First-principles data

ωB97X-D3(BJ) gives gaseous NbCl3I2 a molecular dipole moment of 0.66 D.
r2SCAN+rVV10 predicts that substitutional Rh on the In site (Rh_In) in zinc-blende InSb has a QTAIM charge of the Rh atom with the defect in the 0 charge state of -0.46 e.
rev-vdW-DF2 gives the reaction Hf(NH3)Br3* → Hf(NH3)Br2* + Br* on Hf/N-terminated HfN(100) (remark: this method puts whole depositions too far uphill) a reaction energy E_rxn, non-interacting separate adsorbates of 0.07 eV.
HSE06-D3(BJ)//r2SCAN+rVV10 gives the reaction PH3(g) → PH2* + H* (dissociative adsorption; PH2 goes to the Ga atom and H to the As atom) at two bonded surface atoms (bare Ga and bare As) on adsorbate-free GaAs(110) at an in-plane lattice strain of −1.5% (cell cross-section 1.31 nm² parallel to the surface) (remark: r2SCAN+rVV10 missed its lab check on barriers) an energy barrier measured from the adsorbed state of 1.49 eV, an apparent barrier referenced to separated reactants of 0.54 eV and a reverse reaction barrier of 1.20 eV.